PET-OMat-S (machine-learned potential) gives Sc2YAlN4 in Cm a Hill-averaged shear modulus GH of 113.4 GPa, a Young's modulus (Voigt–Reuss–Hill average) of 277.5 GPa, a polycrystalline Poisson's ratio ν (Hill average) of 0.224, a longitudinal sound velocity vl (polycrystalline) of 8.294 km s⁻¹, a transverse acoustic velocity vT in polycrystalline form of 4.949 km s⁻¹ and a Debye temperature from elastic constants of 717.6 K.